Simulation summary

Within PBEsol, Cd2Si2AsN3 in C2 (remark: doubtful: the cell and its end members may not have kept one structure) is found to have an excess enthalpy over a mechanical mixture of I-42d CdSiAs2 and I-42d CdSiN2 of 124.6 meV per atom.